DFT results

TlAlTi2O6 (Immm) / r²SCAN+rVV10 / total magnetic moment per atom 0.00 μ_B/atom
rock-salt SrTe / DFT (PBE) / total magnetic moment per atom 0.00 μ_B/atom
HfPtSb (F-43m) / r2SCAN meta-GGA / total magnetic moment per atom 0.00 μ_B/atom
Co2Fe3Si3 (P63/mcm) / DFT (PBE) / total magnetic moment per atom 0.74 μ_B/atom
I9La (R-3c) / r²SCAN+rVV10 / total magnetic moment per atom 0.00 μ_B/atom
Ba2MnIrO6 (Fm-3m) / r²SCAN+U / total magnetic moment per atom 0.20 μ_B/atom
K4O4Pb (Cmcm) / r2SCAN meta-GGA / total magnetic moment per atom 0.00 μ_B/atom
Rb2S2SeSi (C2/m) / r²SCAN+rVV10 / total magnetic moment per atom 0.00 μ_B/atom
RbS3Ta (Pna21) / r2SCAN meta-GGA / total magnetic moment per atom 0.00 μ_B/atom
TaCoIr6 (Fm-3m) / r2SCAN meta-GGA / total magnetic moment per atom 0.00 μ_B/atom
Cl3Tl (C2/m) / rev-vdW-DF2 / total magnetic moment per atom 0.00 μ_B/atom
LiMnO5P (C2/c) / r2SCAN meta-GGA / total magnetic moment per atom 0.00 μ_B/atom
BaO6Pa2 (Pnma) / r²SCANh / total magnetic moment per atom 0.00 μ_B/atom
Al3Co3Ni2Zr4 (Amm2) / r²SCAN+rVV10 / total magnetic moment per atom 0.00 μ_B/atom
ClLiOPb (C2/m) / HSE06 hybrid DFT / total magnetic moment per atom 0.00 μ_B/atom
Ba9Cr8Si4O30 (R32) / r²SCAN+U / total magnetic moment per atom 0.00 μ_B/atom
ordered PSe0.5S0.5 (Cmc21) / r²SCAN+rVV10 / total magnetic moment per atom 0.00 μ_B/atom
C2KMoO6 (R-3) / r2SCAN meta-GGA / total magnetic moment per atom 0.00 μ_B/atom
Bi2Pd3 (Pmmn) / r2SCAN meta-GGA / total magnetic moment per atom 0.00 μ_B/atom
NaSr (Cmcm) / DFT (PBE) / total magnetic moment per atom 0.00 μ_B/atom
K2BaCd3 (P63/mmc) / r2SCAN meta-GGA / total magnetic moment per atom 0.00 μ_B/atom
K2Se3Ti (Cmc21) / DFT (PBE) / total magnetic moment per atom 0.00 μ_B/atom
RbSbF6 (R-3) / r²SCAN+rVV10 / total magnetic moment per atom 0.00 μ_B/atom
Br2Cl4Cs2Pb (I4/mmm) / r²SCAN+rVV10 / total magnetic moment per atom 0.00 μ_B/atom
Cu2Se3Si (Cc) / DFT (PBE) / total magnetic moment per atom 0.00 μ_B/atom
EuBi2 (Cmcm) / r2SCAN meta-GGA / total magnetic moment per atom 0.00 μ_B/atom
Th3NiSi (Pmc21) / r2SCAN meta-GGA / total magnetic moment per atom 0.00 μ_B/atom
NaO2 (Pnnm) / DFT (PBE) / total magnetic moment per atom 0.33 μ_B/atom
Lu2PbPt2 (P4/mbm) / r2SCAN meta-GGA / total magnetic moment per atom 0.00 μ_B/atom
AlLa2NiO6 (C2/m) / r²SCAN+U / total magnetic moment per atom 0.10 μ_B/atom
AgGe2LaMn (I-4m2) / r2SCAN meta-GGA / total magnetic moment per atom 0.82 μ_B/atom
AsPdY (P-62m) / r2SCAN meta-GGA / total magnetic moment per atom 0.00 μ_B/atom